Calculated properties

MACE-MPA-0 (machine-learned potential) run on rhombohedral GeHfO3 (space group R3m) (remark: without LO-TO splitting) finished: maximum zone-center phonon frequency (no LO-TO splitting) = 584 cm-1
PET-OMat-S (machine-learned potential) run on hexagonal Fe3Ni2Y (space group P6/mmm) (remark: without LO-TO splitting) finished: maximum zone-center phonon frequency (no LO-TO splitting) = 284 cm-1
DFT (PBEsol) run on tetragonal Al2CdTe4 (space group P-42m) (remark: without LO-TO splitting) finished: maximum zone-center phonon frequency (no LO-TO splitting) = 345 cm-1
DFT (PBEsol) run on orthorhombic N2NbTa (space group Imm2), -2% (001) biaxial strain (remark: without LO-TO splitting) finished: maximum zone-center phonon frequency (no LO-TO splitting) = 608 cm-1
PET-MAD-S 1.6 (machine-learned potential) run on orthorhombic HgMg2Se2Te (space group Cmc21) (remark: without LO-TO splitting) finished: maximum zone-center phonon frequency (no LO-TO splitting) = 289 cm-1
PET-OMat-S (machine-learned potential) run on tetragonal Cd2PbSb4Si (space group I-42m) (remark: without LO-TO splitting) finished: maximum zone-center phonon frequency (no LO-TO splitting) = 318 cm-1
MACE-MPA-0 (machine-learned potential) run on orthorhombic Pd4PtRuSi3 (space group Amm2) (remark: without LO-TO splitting) finished: maximum zone-center phonon frequency (no LO-TO splitting) = 370 cm-1
vdW-DF2 run on trigonal Hg2RbSb2Tl (space group P-3m1) (remark: without LO-TO splitting) finished: maximum zone-center phonon frequency (no LO-TO splitting) = 99 cm-1
SevenNet-0+D3(BJ) (machine-learned potential) run on hexagonal krypton (space group P63/mmc), +2% strain along the [1-100] axis, no transverse cell relaxation (remark: without LO-TO splitting) finished: maximum zone-center phonon frequency (no LO-TO splitting) = 40 cm-1
DFT (r2SCAN) run on tetragonal PbSe4Zn2 (space group I-42m) (remark: without LO-TO splitting) finished: maximum zone-center phonon frequency (no LO-TO splitting) = 211 cm-1
PET-OMat-S (machine-learned potential) run on Mg3P2O8 (space group Cmce) (remark: without LO-TO splitting) finished: maximum zone-center phonon frequency (no LO-TO splitting) = 1052 cm-1
DFT (PBEsol) run on Hf2CoRh (space group P4/mmm) (remark: without LO-TO splitting) finished: maximum zone-center phonon frequency (no LO-TO splitting) = 172 cm-1